Simulation summary

Task: estimate the PBE result for Na₂BiSbS₃Se (No. 25) (2 + 2 superlattice).
Answer: avg. distance from Sb to its 6 NNs 2.827 Å